DFT results

formula  space group  functional  formation energy [eV per atom]
Ga$_{5}$C$_{4}$  P-1  r2SCAN meta-GGA  0.1
Ga$_{2}$Sn$_{2}$O$_{3}$  Cmm2  r2SCAN+rVV10  -1.1
Al$_{3}$B  P-6m2  r2SCAN meta-GGA  0.0
MgCo$_{2}$Ge$_{2}$  I4/mmm  r2SCAN meta-GGA  -0.1